Calculated properties

1. MoTe<sub>2</sub> (2H polytype, P63/mmc) containing 4.1×10²⁰ Br atoms per cm³ on 1.56% of its Te lattice sites, bulk van der Waals crystal, ordered neutral dopants, lattice fixed at undoped-host r2SCAN+rVV10 values, 3m site, without spin-orbit coupling: LAK on r2SCAN+rVV10 geometries (remark: the same calculation in HSE06 missed its lab check; another form is close in energy, and other methods may prefer it; the sampled k-points may miss some valleys) electron optical effective mass 0.628 mₑ, bare plasma frequency ω<sub>p</sub> 0.944 eV